DFT results

Calculations on C17H14O4 (P-1, No. 2) with r2SCAN+rVV10 yield a mean Bader atomic volume of carbon of 9.6 Å3, a mean Bader atomic volume of hydrogen of 5.9 Å3 and a mean Bader atomic volume of oxygen of 14.8 Å3.
Calculations on Hf4AlSi4 (C2/m, No. 12) with r2SCAN meta-GGA yield a mean Bader atomic volume of hafnium of 14.7 Å3, a mean Bader atomic volume of aluminum of 9.6 Å3 and a mean Bader atomic volume of silicon of 20.6 Å3.
Calculations on Ba6O5Se (C2/m, No. 12) with r2SCAN meta-GGA yield a mean Bader atomic volume of barium of 25.9 Å3, a mean Bader atomic volume of oxygen of 18.8 Å3 and a mean Bader atomic volume of selenium of 36.3 Å3.
With r2SCAN meta-GGA, we obtain for Ir2VAl (P4/mmm, No. 123) a mean Bader atomic volume of iridium of 20.6 Å3, a mean Bader atomic volume of vanadium of 9.1 Å3 and a mean Bader atomic volume of aluminum of 4.2 Å3.
With r2SCAN meta-GGA, we obtain for CoSnAs (Pmn21) a mean Bader atomic volume of cobalt of 12.8 Å3, a mean Bader atomic volume of tin of 20.9 Å3 and a mean Bader atomic volume of arsenic of 19.5 Å3.
Calculations on TlAg2VS4 (I-42m, No. 121) with r2SCAN meta-GGA yield a mean Bader atomic volume of thallium of 28.7 Å3, a mean Bader atomic volume of silver of 21.5 Å3, a mean Bader atomic volume of vanadium of 9.9 Å3 and a mean Bader atomic volume of sulfur of 26.5 Å3.
With r2SCAN+U, we obtain for CoReO4 (Cmmm, No. 65) a mean Bader atomic volume of cobalt of 8.7 Å3, a mean Bader atomic volume of rhenium of 9.7 Å3 and a mean Bader atomic volume of oxygen of 11.6 Å3.
Calculations on ScMgZn10 (Pmmm, No. 47) with r2SCAN meta-GGA yield a mean Bader atomic volume of scandium of 12.9 Å3, a mean Bader atomic volume of magnesium of 7.5 Å3 and a mean Bader atomic volume of zinc of 16.8 Å3.
Calculations on Co5ZnAl4 (P4/mmm, No. 123) with r2SCAN meta-GGA yield a mean Bader atomic volume of cobalt of 16.6 Å3, a mean Bader atomic volume of zinc of 11.2 Å3 and a mean Bader atomic volume of aluminum of 5.0 Å3.
Calculations on Mn2NiCuN (P4/mmm) with r2SCAN meta-GGA yield a mean Bader atomic volume of manganese of 10.8 Å3, a mean Bader atomic volume of nickel of 11.7 Å3, a mean Bader atomic volume of copper of 15.0 Å3 and a mean Bader atomic volume of nitrogen of 8.7 Å3.
Calculations on P4ON6 (Pnnm, No. 58) with r2SCAN meta-GGA yield a mean Bader atomic volume of phosphorus of 3.4 Å3, a mean Bader atomic volume of oxygen of 15.2 Å3 and a mean Bader atomic volume of nitrogen of 18.0 Å3.
With r2SCAN meta-GGA, we obtain for LiF (Fm-3m, No. 225) a mean Bader atomic volume of lithium of 2.7 Å3 and a mean Bader atomic volume of fluorine of 13.1 Å3.
With r2SCAN+rVV10, we obtain for RbHgI (P4/nmm, No. 129) a mean Bader atomic volume of rubidium of 28.4 Å3, a mean Bader atomic volume of mercury of 38.0 Å3 and a mean Bader atomic volume of iodine of 55.3 Å3.
Calculations on TiAlGe (P4/nmm) with r2SCAN meta-GGA yield a mean Bader atomic volume of titanium of 11.6 Å3, a mean Bader atomic volume of aluminum of 11.4 Å3 and a mean Bader atomic volume of germanium of 26.8 Å3.
Calculations on Hf6Os7Al16 (Fm-3m, No. 225) with r2SCAN meta-GGA yield a mean Bader atomic volume of hafnium of 16.1 Å3, a mean Bader atomic volume of osmium of 36.4 Å3 and a mean Bader atomic volume of aluminum of 6.8 Å3.
With r2SCAN+rVV10, we obtain for Rb4Ce3SbSe8 (R-3m) a mean Bader atomic volume of rubidium of 28.9 Å3, a mean Bader atomic volume of cerium of 21.6 Å3, a mean Bader atomic volume of antimony of 23.2 Å3 and a mean Bader atomic volume of selenium of 39.2 Å3.